Calculated properties

Ba₄Sr₂Se₃Te₃ (P1̄)
functional: r2SCAN
remark: doubtful
m_e*: 0.40 m_e

InGaS₂Se (Cm)
functional: r2SCAN
m_e*: 0.21 m_e

LiHfRhSi (F-43m)
functional: HSE06
m_e*: 0.84 m_e

SrMgS₂O₈ (P3̄m1)
functional: r2SCAN
m_e*: 0.53 m_e